First-principles data

## Pb3HfZrRuO9 in P3m1, trigonal
MACE-MPA-0 (machine-learned potential) results
average volume per atom: 14.2 Å3/atom

## BaO in P4/nmm, tetragonal
r²SCAN+D3(BJ) results
orientationally averaged effective hole mass (harmonic average): 1.668 m_e